Formula	Theory	Remark	Reaction energy relative to isolated adsorbed species, without coadsorbate interactions [eV]
cyclo[C(CH(CH₃)₂)CHCHC(CH₃)(O)CHCH](ads) + O(ads) → cyclo[C(CH(CH₃)₂)CHCC(CH₃)(O)CHCH](ads) + OH(ads) on Ru(101̄5)	r2SCAN+rVV10//rev-vdW-DF2	not checked against measurements	0.18